Calculated properties

Calculations on a surface Hf atom (bonded to 4 O and 2 F, and to N of the adsorbate; 1.0 Å below the adsorbate-free surface's top heavy atom) beside intact adsorbed HNMe2 on fluorinated monoclinic HfO2(001), with 7.6 bridging F per nm² (coverage 0.95 per nm²) with r²SCAN ΔSCF on r²SCAN+rVV10 geometries (remark: its lab check passed, but had no case like this; one of several forms of this termination; the surface is metastable, as it has a lower form; its calibration, in a metal, may not carry over; less sure for a transition metal in a compound) yield a core-level Hf 4f7/2 binding energy (from the vacuum level of the adsorbate-free surface, calibrated to one measured line) of 22.54 eV.